Simulation summary

When ordered Ta0.5Nb0.5N [Amm2, orthorhombic] is calculated with MACE-MPA-0 (machine-learned potential), the E_f is -1.10 eV per atom.

We ran PBE on rock-salt HfN [Fm-3m, cubic] and found that its D(E) averaged from about 0.2 eV below to about 0.2 eV above EF is 0.314 states/eV per atom, its ⟨vF⟩ is 10.59 10⁵ m/s and its ΔE relative to P63/mmc is -28.44 meV/atom.

We ran PBEsol on a sheet of GeSb2SeTe3 (-1.5% biaxial strain in its plane) and found that its average nearest-neighbor distance is 2.905 angstrom, its vertical height h between the lowest and highest atoms is 10.81 angstrom, its minimum first-shell coordination distance d_min of Te is 2.767 angstrom and its distance from Te to its farthest first-shell neighbor is 3.177 angstrom.

When ordered Ge0.125Si0.875 [P-43m, cubic] (-3.6% biaxial strain in the (001) plane, other dimensions held) is calculated with Tersoff (force field) (remark: without LO-TO splitting), the top zone-centre optical mode is 582 cm^-1.

When CuAuBi2S4 [Pm, monoclinic] (+1.5% biaxial strain in the (001) plane) is calculated with PBEsol, the lattice constant a is 6.481 angstrom, the lattice constant b is 4.061 angstrom, the unit-cell edge length c is 6.870 angstrom, the calculated density is 7.409 g cm⁻³, the average nearest-neighbor distance is 2.463 angstrom and the minimum first-shell coordination distance d_min of Bi is 2.737 angstrom.

When NaHTeO4 [P21/c, monoclinic] is calculated with r2SCAN (remark: doubtful), the directional harmonic mean hole mass ⟨1/mh*⟩⁻¹ is 4.829 m_0.

When CsW2S6 [Fd-3m] is calculated with PBEsol, the calculated density is 4.740 g cm⁻³, the average nearest-neighbor distance is 2.518 angstrom, the lattice constant a is 12.48 angstrom and the avg. NN distance at the S site (2 neighbors) is 2.349 angstrom.

We ran PET-OMat-S (machine-learned potential) on AlGaInN3 [P3m1, trigonal] (-0.75% biaxial strain in the (11-20) plane) and found that its energy difference ΔE with respect to the unstrained lattice is 1.640 meV/atom and its average of the two in-plane principal stresses (tension taken as positive) is -3.364 GPa.

We ran LAK on PbCdNa2 [F-43m, cubic] and found that its E_f is -0.21 eV per atom.

We ran r2SCAN on Zn2MgSeTe2 [Cm, monoclinic] and found that its calculated density is 4.826 g cm⁻³, its average nearest-neighbor distance is 2.573 angstrom, its lattice constant a is 15.89 angstrom, its lattice constant b is 4.294 angstrom, its unit-cell edge length c is 10.24 angstrom and its lattice parameter β (conventional cell) is 105.4 degrees.

We ran PBEsol on Ni2PtFe [Pmm2, orthorhombic] (+0.75% uniaxial strain along [100]) and found that its net spin moment is 1.18 μB/atom.

When RhSr4SbO8 [C2/m, monoclinic] is calculated with PBE (remark: doubtful: it includes the strain energy of another functional's geometry), the E_f is -2.16 eV per atom.